[PBE+D3(BJ)] CuSbS2 in Pnma, (100) facet, film thickness 12.0 Å (remark: doubtful: it includes the strain energy of another functional's geometry): surface energy = 0.68 J/m²
[DFT-PBEsol] In3GaN3As in P3m1, (11-20) surface, 5.4 Å film: surface energy = 0.76 J/m²
[WC] In2GaAl2P5 in Cm, (010) surface, 4.0 Å film (remark: doubtful: it includes the strain energy of another functional's geometry): surface energy = 0.71 J/m²
[DFT-r2SCAN] Nb2V2CN3 in Imm2, (100) facet, film thickness 5.7 Å: surface energy = 2.99 J/m²
[PET-MAD-S 1.6 (machine-learned potential)] Cu3Sn in P6_3/mmc, (0001) facet, film thickness 4.2 Å: surface energy = 1.08 J/m²
[PET-OMat-S (machine-learned potential)] ordered Hf0.5Zr0.5N in P4/mmm, (110) facet, film thickness 6.8 Å: surface energy = 1.13 J/m²
[DFT-PBE] NiCuAl in Cm, (010) facet, film thickness 8.2 Å: surface energy = 1.67 J/m²
[DFT-PBE] IrPtGeSi in Pmc2_1, (010) facet, film thickness 6.1 Å (remark: doubtful: it includes the strain energy of another functional's geometry): surface energy = 1.93 J/m²
[DFT-PBE] TlInP2 in R3m, (11-20) facet, film thickness 6.4 Å: surface energy = 0.52 J/m²
[DFT-PBEsol] rock-salt RbBr, (110) facet, film thickness 12.1 Å: surface energy = 0.21 J/m²
[DFT-PBEsol] corundum-type Ti2O3 in R-3c, (10-11) facet, film thickness 4.2 Å: surface energy = 1.54 J/m²
[WC] InGaAlAs3 in Imm2, (010) surface, 4.1 Å film (remark: doubtful: it includes the strain energy of another functional's geometry): surface energy = 0.57 J/m²
[DFT-r2SCAN] Ge4Si3C in P3m1, (11-20) surface, 7.5 Å film: surface energy = 0.77 J/m²
[MACE-MPA-0 (machine-learned potential)] Ir3CuCo2Al6 in P-3m1, (10-10) surface, 7.3 Å film: surface energy = 2.08 J/m²
[DFT-PBEsol] hexagonal Na3Sb, (0001) facet, film thickness 14.2 Å: surface energy = 0.28 J/m²
[DFT-PBE] LiP5 in Pna21, (100) surface, 10.5 Å film: surface energy = 0.63 J/m²
[DFT-r2SCAN] Pt, (001) facet, film thickness 9.9 Å (remark: doubtful: it includes the strain energy of another functional's geometry): surface energy = 2.05 J/m²; vs lab value: Pt (Fm-3m): mean surface energy 2.28 J/m² (polycrystal)
[SevenNet-0 (machine-learned potential)] ordered Ca0.75Sr0.25 in Pm-3m, (111) facet, film thickness 6.4 Å: surface energy = 0.19 J/m²
[MACE-MPA-0 (machine-learned potential)] MnP-type CrP in Pnma, (001) surface, 8.9 Å film: surface energy = 1.97 J/m²
[DFT-r2SCAN] Ta2NbGe6 in C222, (001) facet, film thickness 6.8 Å (remark: doubtful: it includes the strain energy of another functional's geometry): surface energy = 1.97 J/m²
[SevenNet-0 (machine-learned potential)] β-TaNO in P21/c, (001) surface, 5.2 Å film: surface energy = 1.24 J/m²
[DFT (LDA)] HfO2 in P42/nmc, (100) surface, 5.4 Å film (remark: doubtful: it includes the strain energy of another functional's geometry): surface energy = 2.26 J/m²
[PBE+D3(BJ)] Cu, (001) facet, film thickness 3.6 Å: surface energy = 2.26 J/m²; vs lab value: Cu (Fm-3m): mean surface energy 1.78 J/m²
[SevenNet-l3i5 (machine-learned potential)] Ni2In3 in P-3m1, (10-10) facet, film thickness 3.8 Å: surface energy = 0.89 J/m²
[DFT (LDA)] ordered Ta0.5Nb0.5Se4 in P422, (110) facet, film thickness 12.5 Å (remark: doubtful: it includes the strain energy of another functional's geometry): surface energy = 0.35 J/m²
[DFT-PBEsol] BGaAlP3 in Imm2, (010) surface, 3.6 Å film: surface energy = 0.74 J/m²
[SevenNet-0 (machine-learned potential)] InGaAl2P4 in P3m1, (11-20) facet, film thickness 7.8 Å: surface energy = 0.62 J/m²
[DFT-PBE] LaPt2Si2 in P4/nmm, (100) facet, film thickness 6.5 Å: surface energy = 1.22 J/m²
[DFT-PBE] alpha-GeTe in R3m, (11-20) facet, film thickness 6.2 Å (remark: doubtful: it includes the strain energy of another functional's geometry): surface energy = 0.36 J/m²
[SevenNet-0 (machine-learned potential)] CsCl-type NiMn, (110) facet, film thickness 10.1 Å: surface energy = 1.48 J/m²
[PET-OMat-S (machine-learned potential)] orthorhombic TaNi3, (100) facet, film thickness 8.5 Å: surface energy = 2.30 J/m²
[DFT-r2SCAN] InN, (11-20) facet, film thickness 7.2 Å: surface energy = 1.51 J/m²